{"formula": "bare tetragonal SrTiO3(001), TiO2-ended", "case": "ordered monolayer of the sulfonic acid C8H18O3S (R-SO3H → RSO3* + H*, R = octyl, H* on a surface anion), 2.2 molecules per nm², 2 per cell", "xc": "rev-vdW-DF2", "remark": "this kind of calculation missed its lab check; such tilts were far too large", "average inclination of the tails to the substrate normal [degrees]": 68}
{"formula": "bare Ru(10-10) surface", "case": "ordered monolayer of the carboxylic acid C5H10O2 (R-COOH → RCOO* + ½ H2, R = butyl), 3.49 molecules per nm², 2 per cell", "xc": "rev-vdW-DF2", "remark": "this kind of calculation missed its lab check; such tilts were far too large", "average inclination of the tails to the substrate normal [degrees]": 71.5}
{"formula": "Si(111):H (1 H per topmost Si)", "case": "ordered monolayer of the alkene C8H3F5 (Si-H* + R-CH=CH2 → Si-CH2CH2R*, R = pentafluorophenyl), 3.91 molecules per nm², 2 per cell", "xc": "rev-vdW-DF2", "remark": "this kind of calculation missed its lab check; such tilts were far too large", "average inclination of the tails to the substrate normal [degrees]": 13}
{"formula": "clean (001) surface of monoclinic HfO2", "case": "ordered monolayer of the carboxylic acid C13H23F3O2 (R-COOH → RCOO* + H*, R = 12,12,12-trifluorododecyl, H* on a surface anion), 2.53 molecules per nm², 2 per cell", "xc": "rev-vdW-DF2", "remark": "this kind of calculation missed its lab check; such tilts were far too large; includes a rearrangement of the surface", "average inclination of the tails to the substrate normal [degrees]": 63}